r²SCAN predicts that the complex formed by substitutional As on the Si site and a H interstitial defect (As_Si–H_i) in alpha-quartz SiO2 (net spin 0 μB at charge +2 and 1 μB at charge +1) (remark: it has rearranged away from the named sites; one charge is never the lowest (negative U); the pair isn't bound at some charges) has a mass-weighted displacement ΔQ between the charge states (+2/+1) of 5.56 amu^½ Å and a largest displacement of an atom between the charge states (+2/+1) of 0.80 Å.
PBE0-D3(BJ)//ωB97X-D3(BJ) predicts that the gas-phase ion-pair formation e⁻ + [GaH3]2 → GaH3⁺ (as loosely held pieces) + GaH3⁻ + e⁻ (remark: not checked against measurements) has a thermochemical threshold energy at 0 K of 10.84 eV.
BEEF-vdW on rev-vdW-DF2 geometries predicts that an ordered monolayer of the thiol C8H18S (R-SH → RS* + ½ H2, R = octyl) on pristine TiN(100) (4.48 molecules per nm², 2 per cell) (remark: not checked against measurements) has a reaction energy per molecule (from the uncoated surface and the gas, negative if favourable) of -1.35 eV and a work function of the uncoated surface of 3.14 eV.
RPBE//r2SCAN+rVV10 gives the etch step (*Si)SiF3 + HF(g) → *SiH + SiF4(g) (HF breaking the last Si-Si back bond; once the site has reacted with 2 F2) on F-terminated Si(110) (one F per surface Si atom) (1.25 nm² cell) (remark: r2SCAN+rVV10 missed its lab check on barriers; a higher saddle may lie on the way; a lower path may exist; may include the relief of strain in an etched pit) a reverse barrier (from the adsorbed products) of 5.24 eV.
rev-vdW-DF2 predicts that gaseous TiC10H30N6Si, the monomer of Ti2(C6H18N4Si)2(NMe2)4 (C6H18N4Si has SMILES CN(C)[Si]([N-2])(N(C)C)N(C)C) (from the crystal with space group P-1, 1 formula unit per primitive cell) has a dipole moment of 3.56 D and a lowest harmonic wavenumber of 13 cm-1.
HSE06 on r2SCAN geometries predicts that an H atom (of a hydroxyl; nearest O at 1.002 and 1.64 Å; its O has In at 2.12 Å (which has 6 O), In at 2.27 Å (5 O), In at 2.31 Å (6 O)) at interstitial H (charge +1; as a hydroxyl; nearest metals In at 2.7 Å, In at 2.7 Å, In at 2.8 Å, In at 2.8 Å and In at 2.9 Å) in amorphous In-Ga-Zn-O (In:Ga:Zn = 10:1:1) (remark: such values missed their lab check, which had only other elements; a learned potential made the glass) has a quadrupole coupling C_Q of ²H of 0.188 MHz and a field-gradient asymmetry η of 0.02.
RPBE//rev-vdW-DF2 gives CHCCCH2CHCO adsorbed on the Rh (211) facet (remark: the same calculation in rev-vdW-DF2 missed its lab check) a formation energy (against CH4(g), H2O(g) and H2(g)) of 8.21 eV.
r2SCAN on r2SCAN+rVV10 geometries gives an unsupported (101) nanosheet comprising 8 cationic layers of orthorhombic Pca21-HfO2 (polar axis c, with 3 NH3 taken up on each face per 36 Å² cell) (remark: not checked against measurements; it may have no barrier to the lower form; some molecules are loosely bound and turn easily; sensitive to the arrangement of H; only metastable) a vacuum level at the polarization's positive face minus that at its negative face of -2.51 eV.
rev-vdW-DF2//r2SCAN+rVV10 predicts that the reaction NH2(g) + H* → NH3(g) (abstraction by a radical) at a surface Si atom on 4H-polytype SiC(11-20) covered by H (1.07 nm² cell) (remark: not checked against measurements) has an adsorption energy before reaction (negative if bound) of -0.26 eV, a reaction energy (from the separated reactants to the separated products) of -1.05 eV, a reaction energy (from the separated reactants to the adsorbed products, before desorption) of -1.26 eV and a desorption energy of the gaseous product of 0.21 eV.
PBE0-D3(BJ)//ωB97X-D3(BJ) predicts that the gas-phase dissociative ionization e⁻ + In(MeCp) → In + MeCp⁺ + 2 e⁻ (remark: not checked against measurements; a ground state's spin is unsure) has a thermochemical threshold energy at 0 K of 10.90 eV.
HSE06 on r2SCAN geometries predicts that a Ga atom (bonded to 4 O; 2.14 Å from the defect) at an O vacancy (charge 0; the missing O was bonded to 1 In, 1 Ga and 1 Zn; nearest metals In at 1.7 Å, Zn at 2.0 Å, Ga at 2.1 Å, Zn at 2.8 Å and Ga at 3.1 Å) in a-InGaZnO4 model prepared by cooling at 3 K/ps (remark: such values missed their lab check; a learned potential made the glass; it may ionize in a larger cell) has a quadrupole coupling C_Q of ⁷¹Ga of -17.1 MHz.
r2SCAN-D4//ωB97X-D3(BJ) gives the gas-phase dissociative ionization e⁻ + BH(OH)2 → B(OH)2 + H⁺ + 2 e⁻ (remark: not checked against measurements) a thermochemical threshold energy at 0 K of 17.89 eV.
ωB97X-D3(BJ) gives gaseous SeOF3⁻ (singlet, anion of: trifluorooxoselenium) a largest F-Se-O angle of 104 degrees.
rev-vdW-DF2 with spin-orbit coupling predicts that a 5-layer stack of MoS2 in AbA BcB CaC BcB CaC stacking (sites lettered from the bottom, anions in capitals) (remark: not checked against measurements) has a conduction band minimum relative to the vacuum above (at 0.56 of the way from Γ to K) of -4.643 eV, a share of the conduction band minimum on layer 1 from the bottom of 20 %, a share of the conduction band minimum on layer 2 from the bottom of 30 %, a share of the conduction band minimum on layer 3 from the bottom of 23 %, a share of the conduction band minimum on layer 4 from the bottom of 21 % and a share of the conduction band minimum on layer 5 from the bottom of 6 %.
r2SCAN ΔSCF on r2SCAN+rVV10 geometries gives a surface Cu atom (bonded to 9 Cu, and to Zn of the adsorbate; level with the adsorbate-free surface's top heavy atom; one of 3 alike) beside intact adsorbed ZnCl2 on clean (111) surface of copper (coverage 1.14 per nm²) (remark: its lab check passed, but had no case like this; at best metastable, as a reacted form is lower) a core-level Cu 2p3/2 binding energy (from the Fermi level, calibrated to one measured line) of 932.71 eV, a core-level Cu 2p3/2 binding-energy shift (relative to the substrate's own line) of -0.09 eV, an initial-state part of the Cu 2p3/2 shift (relative to the substrate's own line) of -0.12 eV and a final-state (screening) part of the Cu 2p3/2 shift (relative to the substrate's own line) of 0.03 eV.
r²SCAN gives a free-standing (100) nanofilm (thickness 0.98 nm) of PtAl (P2_13) (8 atomic layers, both faces Al/Pt-terminated and cut 0.92 Å above the next Al/Pt layer, 300 K, current along the less conductive in-plane <100> axis, by projection on atomic spheres) a share of the ballistic conductance (layer 7 from the top, Al/Pt) of 14.5 % and a share of the ballistic conductance (layer 8 from the top, Al/Pt) of 14.7 %.